Mo₂S₃Se₃W, nanosheet by HSE06 hybrid DFT (remark: doubtful) => electron affinity χ 3.81 eV
BaS₂Sn (010) (P2₁/c), thickness t = 6.0 Å by DFT (PBEsol) => electron affinity χ 1.99 eV
Cs2GeCl6, (111) film, about 11 Å thick, with Li for the outermost Cs by DFT (PBE) => electron affinity χ 5.77 eV
zinc thiogallate (ZnGa₂S₄), (101)-oriented slab, thickness t ≈ 9 Å (ordered-cell indices), O substitution at the outermost S sites by DFT (PBEsol) => electron affinity χ 4.20 eV
STeTi, nanosheet by HSE06 hybrid DFT (remark: doubtful) => electron affinity χ 4.72 eV
ordered In₀.₅Al₀.₅P (110) (Pmc2₁), thickness t = 10.4 Å by r2SCAN meta-GGA => electron affinity χ 3.77 eV
Cd₂HgSeTe₂ (112̄0) (P3m1), thickness t = 4.5 Å by DFT (PBE) => electron affinity χ 3.60 eV
alpha-stannous oxide (P4/nmm), nanosheet, number of layers: 1 by PBE+D3(BJ) => electron affinity χ 2.40 eV [expt.: SnO (P4/nmm): electron affinity 3.8 eV (printed film about 4 nm thick, UPS)]